Computed values

## rhombohedral SrS2O6 in R3
HSE results
calculated Eg: 6.93 eV

## YbAg2 in Imma
r²SCAN results
real permittivity ε′ at 633 nm: -12
ε2 at 633 nm: 16

## trigonal NaYGeCl6 in P-31c
r2SCAN+rVV10 results
mean Bader atomic volume of sodium: 9.5 Å^3
mean Bader atomic volume of yttrium: 13.9 Å^3
mean Bader atomic volume of germanium: 16.1 Å^3
mean Bader atomic volume of chlorine: 32.8 Å^3

## BaCa2Ga2 in I4/mmm
r²SCAN results
reflectivity for light of wavelength 450 nm: 48 %
reflectivity for light of wavelength 550 nm: 51 %
reflectivity for light of wavelength 633 nm: 55 %
reflectivity for light of wavelength 650 nm: 54 %

## tetragonal V-Cr-Ni compound V2CrNi in P4/mmm
r²SCAN results
magnetic moment: 0.43 μB/atom

## rhombohedral Sr2CuO2I in R-3m
r2SCAN shifted to the HSE06 gap results
optical absorption edge at 1 μm⁻¹ (direct transitions only): 4.22 eV
calculated E_onset − Eg: 0.15 eV
optical absorption edge at 10 μm⁻¹ (direct transitions only): 4.67 eV
coefficient of direct absorption for 589 nm light: 0.00 per μm
theoretical maximum power conversion efficiency of a 0.5 μm thick solar cell from direct absorption: 0.0 %

## tetragonal AuAlAt4 in I-4
r2SCAN+rVV10 results
energy above the ground-state hull: 54 meV atom⁻¹
ρ_calc: 7.32 g/cm^3
ΔEf with SOC: -0.158 eV/atom

## tetragonal Ti-Ta-Sn compound TiTa2Sn in P4/mmm
r²SCAN results
bandgap calculated with spin–orbit coupling (SOC): 0.00 eV

## Ti2WPd in P4/mmm
r²SCAN results
reflectance dip wavelength: 390 nm
reflectivity at the dip: 50 %

## monoclinic Ba-Au-Al compound Ba3Au3Al in C2/m
r²SCAN results
cell volume per atom: 31.4 Å³ per atom

## hexagonal Y-Mn-Al compound Y2MnAl3 in P6_3/mmc
r²SCAN results
electronic density of states at the Fermi level N(EF): 0.58 per eV per atom

## tetragonal Ni-Al-Sn compound Ni9Al2Sn in P4/mmm
r²SCAN results
local magnetic moment on Al: -0.03 Bohr magnetons